First-principles data

a-In0.1429Ga0.1429Zn0.1429O0.5714, Ag_i center, E_F = 0 at the VBM, Ag reference state: fcc crystal, averaged over sites
functional: DFT-r2SCAN
remark: the same calculation in HSE06 failed its lab check; a learned potential made the glass
formation energy (charge +3): -0.40 eV
formation energy (charge +2): -0.55 eV
formation energy (charge +1): -0.38 eV